First-principles data

crystal  case  method  remark  transition-state energy referenced to the vapor-phase reactant [eV]
dissociation of adsorbed AlCl3 into adsorbed AlCl2 and Cl on N(CH3)2-precovered Al/Sc-terminated Al3Sc(111) (4.3 N(CH3)2/nm²)  1.16 nm² cell  r2SCAN+rVV10//rev-vdW-DF2  the same calculation in rev-vdW-DF2 missed its lab check on clean surfaces' barriers; the saddle has no imaginary mode on a rigid slab; the surface itself rearranges  -0.99